Simulation summary

compound	symmetry	case	theory	computed bandgap [eV]	measured
tetragonal Cu2MnPt	I4/mmm	-	HSE06 hybrid DFT	0.00	-
tetragonal Bi2CaRh(101) surface	P4/nmm	8.2 Å thick film	rev-vdW-DF2	0.00	-
rhombohedral AlGa4N2P3	R3m	-	r²SCAN+SOC	0.00	-
rhombohedral GeH6Sr	R-3m	-	HSE06 hybrid DFT	1.47	-
monoclinic AlAs2Cd2GaS2	Pm	-	B1WC	1.72	-
monoclinic MgSe2TeZn2	Cm	-	vdW-DF3-opt2	1.05	-
rhombohedral BaISbSr(11-20) surface	R3m	9.8 Å thick film	r2SCAN meta-GGA	1.41	-
trigonal AlGa3P2Sb2(11-20) surface	P3m1	8.2 Å thick film	HSE06 hybrid DFT	1.77	-
monoclinic ordered HfS1.5Se0.5	Pm	-	rVV10	0.79	-
Hg2SeTe	P3m1	-	HSE06 hybrid DFT	0.00	-
monoclinic Mo2NbS2Se4	Cm	two-dimensional (2D) nanosheet, 1L	HSE12s	0.00	-
rhombohedral AsCl6Li2Rb	R-3	-	TPSSh	4.36	-
orthorhombic tellurium dioxide(010) surface	Fdd2	7.9 Å thick film	HSEsol+SOC	4.58	bulk TeO2 (α, P41212): optical gap 3.75 eV
monoclinic aluminum niobate	-	-	HSE06@PBE	5.57	-
monoclinic Lu2Mg3N3O3Sc	C2/m	-	HISS	2.59	-
rhombohedral AgTe6Ti3(11-20) surface	R-3	9.8 Å thick film	HSEsol	0.00	-
trigonal Hf2Se6Sn	P-31m	two-dimensional (2D) nanosheet, 2 ML	HSE12	1.04	-
Cd3Zn2S2Te3	R3m	(11-20) surface, 8.5 Å film	HSE06 hybrid DFT	2.35	-
trigonal PdPtSTe3	P3m1	two-dimensional (2D) nanosheet, 2 ML	HISS+SOC	0.00	-
tetragonal Cs4HITe	I4mm	-	HSEsol	2.86	-
orthorhombic Al4GaPSb4(100) surface	Imm2	6.4 Å thick film	HSE06 hybrid DFT	0.68	-
Hf2TiMoN2	Amm2	-	HSE06 hybrid DFT	0.00	-
tetragonal Pd8Te(110) surface	I4/mmm	11.7 Å thick film	HISS	0.00	-
monoclinic AlGa4InSb6(010) surface	Cm	19.6 Å thick film	HSE06 hybrid DFT	1.20	-
monoclinic NbO4Rh(001) surface	P2/c	12.8 Å thick film	HISS	2.76	-
monoclinic CoTa5(100) surface	C2/m	19.2 Å thick film	HSE12s	0.00	-
monoclinic GeSn2Te4	C2/m	-	HISS+SOC	0.00	-
rhombohedral CuPt3(10-10) surface	R-3m	3.9 Å thick film	HSE06 hybrid DFT	0.00	-
trigonal CaF6InLi	P3	-	HSE06 hybrid DFT	6.80	-
monoclinic AgGa2Sc2(010) surface	C2/m	4.2 Å thick film	HSE06 hybrid DFT	0.00	-
monoclinic Ca6Li2N3NaTe3	C2/m	-	HSE06 hybrid DFT	1.26	-
orthorhombic AuBi2Sn(100) surface	Pmmn	3.9 Å thick film	HSE06 hybrid DFT	0.00	-